crystal & space group & case & functional & remark & result \\
\hline
orthorhombic ordered KTlSe$_{1.5}$S$_{0.5}$ & Fmm2, No. 42 & - & r²SCAN & - & mean electron mass 0.39 electron masses \\
MgCdZn2 & I4/mmm & on the lattice of MgAuZn2 & PBEsol & - & density of states within about 0.2 eV of the Fermi level 0.291 states/eV per atom; mean Fermi velocity 11.58 10⁵ m/s; Drude plasma energy (mean over directions) 9.334 eV; resistivity times mean free path, ρλ (mean over directions) 7.725 10⁻¹⁶ Ω m²; Drude plasma energy (in the basal plane) 9.243 eV; Drude plasma energy (along c) 9.423 eV \\
monoclinic Zn$_3$PI$_3$ & Pm, No. 6 & -1.2% axial strain in the [100] direction & r²SCAN & - & volume 30 Å³ per atom \\
rhombohedral ScAgSe$_2$ & R$\bar{3}$m, No. 166 & - & HSE06 & without LO-TO splitting & top optical phonon 262 cm⁻¹ \\
orthorhombic PdTl$_2$Cl$_3$Br & Amm2, No. 38 & - & r²SCAN & - & energy of formation -1.0 eV per atom \\
monoclinic SnCdCu$_2$SeTe$_3$ & Cm, No. 8 & - & MACE-MPA-0 (machine-learned potential) & - & lowest optical phonon at the zone centre (negative if imaginary) 44.16 cm⁻¹ \\
monoclinic SnAu$_2$Cu$_3$ & C2/m, No. 12 & -3% equibiaxial strain in (010) & HSE06 & - & theoretical band gap 0.0 eV \\
tetragonal ordered AlP$_{0.75}$As$_{0.25}$ & I$\bar{4}$2m, No. 121 & +1.2% axial strain in the [001] direction & PET-OMat-S (machine-learned potential) & - & volume 22 Å³ per atom \\
InGa3As2Sb2 & R3m & +3% biaxial strain in the (11-20) plane & r²SCAN & - & lattice constant a 4.326 Å; lattice constant c 43.15 Å; density 5.235 g/cm³; mean distance to the nearest neighbour 2.592 Å; shortest distance from As to its first shell of neighbours 2.501 Å; longest distance from As to its first shell of neighbours 2.632 Å \\
hexagonal NiCuV & P$\bar{6}$m2, No. 187 & using the VPtNi cell parameters & r²SCAN & doubtful & largest spin moment on one atom 0.236 μB \\
rhombohedral KAcSe$_2$ & R$\bar{3}$m, No. 166 & -3% equibiaxial strain in (0001) & r²SCAN & - & volume 33 Å³ per atom \\
tetragonal NiPdIn$_2$ & P4/mmm, No. 123 & - & AM05 & - & density of states within about 0.2 eV of the Fermi level 0.413 states/eV per atom; mean Fermi velocity 8.027 10⁵ m/s; shear modulus (Hill average) 39.28 GPa; Young's modulus (Hill average) 107.6 GPa; elastic constant C11 210.6 GPa; elastic constant C12 72.76 GPa \\
monoclinic WMo$_2$Cr$_3$B$_6$ & C2, No. 5 & - & MS0 & - & density of states within about 0.4 eV of the Fermi level 0.471 states/eV per atom \\
monoclinic LuAc$_3$O$_6$ & Cm, No. 8 & - & HSE06 & - & shear modulus (Hill average) 36.00 GPa; Young's modulus (Hill average) 93.65 GPa; highest zone-centre vibration of the computed cell 546.6 cm⁻¹; energy of mixing from Ac2O3 and Lu2O3 in the P-3m1 structure 48.28 meV/atom; Poisson's ratio (Hill average) 0.301; longitudinal speed of sound in a polycrystal 3.728 km/s \\
trigonal Ca$_2$SrSb$_2$ & P$\bar{3}$m1, No. 164 & - & SevenNet-l3i5 (machine-learned potential) & - & energy of formation -1.0 eV per atom \\
tetragonal AuCaAs & I4$_1$md, No. 109 & - & PET-OMAD-S (machine-learned potential) & - & lowest optical phonon at the zone centre (negative if imaginary) 46.36 cm⁻¹ \\
Zr6ScGa2P3 & C2/m & - & PBEsol & - & volume 20 Å³ per atom \\
hexagonal GaNiW$_4$C$_2$ & P$\bar{6}$m2, No. 187 & - & HSE06 & without LO-TO splitting & top optical phonon 683 cm⁻¹ \\
hexagonal BiTiTe$_2$ & P$\bar{6}$m2, No. 187 & - & HSE06 & - & energy of formation -0.5 eV per atom \\
orthorhombic AlBNP & Pmc2$_1$, No. 26 & - & r²SCAN & - & shear modulus (Hill average) 95.88 GPa; Young's modulus (Hill average) 242.8 GPa; Poisson's ratio (Hill average) 0.266; longitudinal speed of sound in a polycrystal 10.06 km/s; transverse speed of sound in a polycrystal 5.678 km/s \\
hexagonal ordered CaCuAs$_{0.5}$Sb$_{0.5}$ & P$\bar{6}$m2, No. 187 & - & LDA & - & bulk modulus 68 GPa \\
Ge2BiSbSe5 & Cm & - & HSE06 & - & energy of formation -0.2 eV per atom \\
orthorhombic HfNa$_2$Rb$_2$Te$_4$ & C222, No. 21 & - & HISS & doubtful & mean electron mass 1.19 electron masses \\
rhombohedral TaScC$_2$ & R$\bar{3}$m, No. 166 & - & LDA & - & volume 11 Å³ per atom \\
tetragonal ordered Fe$_3$Al$_{0.5}$Ga$_{0.5}$Si$_2$ & I4/mmm, No. 139 & - & PBEsol & without LO-TO splitting & top optical phonon 437 cm⁻¹ \\
monoclinic AlGaCd$_2$Ca & C2, No. 5 & - & BEEF-vdW & - & density of states within about 0.4 eV of the Fermi level 0.347 states/eV per atom \\
monoclinic ordered ZnGa$_{0.5}$Al$_{0.5}$ & C2/m, No. 12 & under an applied pressure of 12 GPa & r²SCAN & - & volume 14 Å³ per atom \\
Hg2GeTe4 & I-4 & +2.25% shear strain between [001] and [100] & PBEsol & without LO-TO splitting & top optical phonon 226 cm⁻¹ \\
orthorhombic ordered Sc$_{0.2}$Ga$_{0.6}$In$_{0.2}$N & Imm2, No. 44 & - & r²SCAN & - & volume 11 Å³ per atom \\
tetragonal ZnRu$_6$Si & P4/mmm, No. 123 & - & r²SCAN & - & volume 13 Å³ per atom \\
monoclinic ScGe$_2$SbSe$_5$ & Cm, No. 8 & - & HSE06 & - & theoretical smallest direct gap 1.145 eV \\
hexagonal NbHf$_3$N$_4$ & P$\bar{6}$m2, No. 187 & - & r²SCAN & - & volume 11 Å³ per atom \\